First-principles data

| formula | symmetry | method | volume [Å³/atom] |
|---|---|---|---|
| V2Fe3S4 | Cm | MACE-MPA-0 (machine-learned potential) | 13.9 |
| Al2Si2S5O | Cm | BEEF-vdW | 17.9 |